Formula, Case, Method, Remark, Log10 of the uptake rate on TiN(100) over that on SiO2 (150 °C), Log10 of the uptake rate on TiN(100) over that on SiO2 (250 °C), Log10 of the uptake rate on TiN(100) over that on SiO2 (350 °C)
bare (100) face of TiN vs. amorphous SiO2 with 4.1 OH per nm², "initial uptake of TiCl4 after the inhibitor bis(dimethylamino)dimethylsilane (100 Pa; a full layer wherever it stays), precursor gas at 10 Pa", transition-state theory on r²SCAN+rVV10 (no better than guessing on published processes), "this method missed its lab check on sticking probabilities; first steps on ideal surfaces, not a film's selectivity; one patch of a glass that a learned potential made; the slab has a lower form; this approach missed its lab check on selectivity; uptake on SiO2 may be too high; uptake on TiN(100) may be too high", 3.2, 3.5, 3.6